Simulation summary

cobalt disilicide (Fm-3m, #225), free-standing (110) nanofilm (thickness 0.75 nm), 4 atomic planes, ordered array of 5 H adatoms per nm² on the upper surface, at 300 K, current flow in the [001] direction | PBEsol on rescaled r2SCAN geometries (remark: not checked against measurements) | width-normalized ballistic conductance: 4.84 G₀/nm | ballistic Landauer conductance per cross-sectional area G/A: 0.499 ×10¹⁵ S/m² | Sharvin conductance per unit area relative to the bulk value: 0.620 | electrical conductivity normalized to the bulk value for the same constant relaxation time: 0.251 | ballistic conductance ratio G/G_clean (same crystallographic direction): 0.743
Ir (Fm-3m), free-standing 0.77 nm thick (100) film, 4 atomic layers, with 6.7 Cl atoms/nm² adsorbed in an ordered layer on the top face, 300 K, current along [011] | r2SCAN meta-GGA (remark: not checked against measurements) | width-normalized ballistic conductance at ΔEF = -0.2 eV: 15.0 G₀/nm | width-normalized ballistic conductance at ΔEF = -0.1 eV: 14.1 G₀/nm | width-normalized ballistic conductance at ΔEF = +0.1 eV: 12.7 G₀/nm | width-normalized ballistic conductance at ΔEF = +0.2 eV: 10.9 G₀/nm
ruthenium aluminide (Pm-3m, #221), free-standing (110) nanofilm (thickness 2.95 nm), 14 atomic planes, ordered array of 7.9 F adatoms per nm² on the upper surface, at 300 K, current flow in the [1-10] direction | PBEsol on rescaled r2SCAN geometries (remark: not checked against measurements; functionals differ widely on its moments) | width-normalized ballistic conductance at ΔEF = -0.2 eV: 36.9 G₀/nm | width-normalized ballistic conductance at ΔEF = -0.1 eV: 34.0 G₀/nm | width-normalized ballistic conductance at ΔEF = +0.1 eV: 29.6 G₀/nm | width-normalized ballistic conductance at ΔEF = +0.2 eV: 26.4 G₀/nm
NiSi (Pnma), free-standing 1.17 nm thick (010) film, 7 atomic layers, with 3.5 F atoms/nm² adsorbed in an ordered layer on the top face, 300 K, current along [001] | r2SCAN meta-GGA (remark: not checked against measurements) | width-normalized ballistic conductance: 6.10 G₀/nm | ballistic Landauer conductance per cross-sectional area G/A: 0.405 ×10¹⁵ S/m² | Sharvin conductance per unit area relative to the bulk value: 0.806 | electrical conductivity normalized to the bulk value for the same constant relaxation time: 0.474 | ballistic conductance ratio G/G_clean (same crystallographic direction): 0.908
tungsten disilicide (I4/mmm, #139), free-standing (110) nanofilm (thickness 0.68 nm), conduction along [1-1-1] at 300 K, 3 atomic planes thick | RPBE on rescaled r2SCAN geometries (remark: not checked against measurements) | width-normalized ballistic conductance: 7.31 G₀/nm | ballistic Landauer conductance per cross-sectional area G/A: 0.823 ×10¹⁵ S/m² | Sharvin conductance per unit area relative to the bulk value: 5.16 | electrical conductivity normalized to the bulk value for the same constant relaxation time: 2.59
molybdenum phosphide (P-6m2, #187), free-standing (10-10) nanofilm (thickness 1.12 nm), 8-atomic-layer slab, asymmetrically terminated, topmost layer P, 300 K, J ∥ [0001] | PBEsol + non-self-consistent spin-orbit coupling on rescaled r2SCAN geometries (remark: not checked against measurements) | width-normalized ballistic conductance at ΔEF = -0.2 eV: 9.26 G₀/nm | width-normalized ballistic conductance at ΔEF = -0.1 eV: 8.12 G₀/nm | width-normalized ballistic conductance at ΔEF = +0.1 eV: 8.43 G₀/nm | width-normalized ballistic conductance at ΔEF = +0.2 eV: 7.61 G₀/nm
NiAl (Pm-3m), free-standing 3.04 nm thick (110) film, 15 atomic layers, with 8.6 O atoms/nm² adsorbed in an ordered layer on the top face, 300 K, current along [1-10] | PBEsol on rescaled r2SCAN geometries (remark: not checked against measurements) | width-normalized ballistic conductance at ΔEF = -0.2 eV: 22.5 G₀/nm | width-normalized ballistic conductance at ΔEF = -0.1 eV: 23.5 G₀/nm | width-normalized ballistic conductance at ΔEF = +0.1 eV: 24.5 G₀/nm | width-normalized ballistic conductance at ΔEF = +0.2 eV: 25.4 G₀/nm
zirconium nitride (Fm-3m, #225), free-standing (110) nanofilm (thickness 0.49 nm), conduction along [001] at 300 K, 3 atomic planes thick | r2SCAN meta-GGA (remark: not checked against measurements; magnetic here, unlike the bulk, perhaps spuriously) | width-normalized ballistic conductance at ΔEF = -0.2 eV: 2.42 G₀/nm | width-normalized ballistic conductance at ΔEF = -0.1 eV: 2.67 G₀/nm | width-normalized ballistic conductance at ΔEF = +0.1 eV: 3.24 G₀/nm | width-normalized ballistic conductance at ΔEF = +0.2 eV: 3.66 G₀/nm
silver (Fm-3m, #225), free-standing (111) nanofilm (thickness 4.98 nm), conduction along [10-1] at 300 K, 21 atomic planes thick | PBEsol on rescaled r2SCAN geometries (remark: not checked against measurements) | width-normalized ballistic conductance at ΔEF = -0.2 eV: 56.6 G₀/nm | width-normalized ballistic conductance at ΔEF = -0.1 eV: 57.0 G₀/nm | width-normalized ballistic conductance at ΔEF = +0.1 eV: 58.1 G₀/nm | width-normalized ballistic conductance at ΔEF = +0.2 eV: 58.4 G₀/nm
MoSi2 (I4/mmm), free-standing 1.17 nm thick (001) film, 9 atomic layers, both faces Si-terminated and cut 1.29 Å above the next Mo layer, with 9.7 H atoms/nm² adsorbed in an ordered layer on the top face, 300 K, current along [010] | PBEsol on rescaled r2SCAN geometries (remark: not checked against measurements) | width-normalized ballistic conductance: 5.81 G₀/nm | ballistic Landauer conductance per cross-sectional area G/A: 0.384 ×10¹⁵ S/m² | Sharvin conductance per unit area relative to the bulk value: 3.27 | electrical conductivity normalized to the bulk value for the same constant relaxation time: 2.04 | ballistic conductance ratio G/G_clean (same crystallographic direction): 1.52
RuSi (Pm-3m), free-standing 1.24 nm thick (110) film, 6 atomic layers, 300 K, current along [001] | PBEsol + non-self-consistent spin-orbit coupling on rescaled r2SCAN geometries (remark: not checked against measurements) | width-normalized ballistic conductance at ΔEF = -0.2 eV: 12.3 G₀/nm | width-normalized ballistic conductance at ΔEF = -0.1 eV: 12.1 G₀/nm | width-normalized ballistic conductance at ΔEF = +0.1 eV: 11.2 G₀/nm | width-normalized ballistic conductance at ΔEF = +0.2 eV: 10.8 G₀/nm
rhodium (Fm-3m, #225), free-standing (100) nanofilm (thickness 2.28 nm), conduction along [001] at 300 K, 12 atomic planes thick | r2SCAN meta-GGA (remark: not checked against measurements) | width-normalized ballistic conductance at ΔEF = -0.2 eV: 53.9 G₀/nm | width-normalized ballistic conductance at ΔEF = -0.1 eV: 55.4 G₀/nm | width-normalized ballistic conductance at ΔEF = +0.1 eV: 54.7 G₀/nm | width-normalized ballistic conductance at ΔEF = +0.2 eV: 55.5 G₀/nm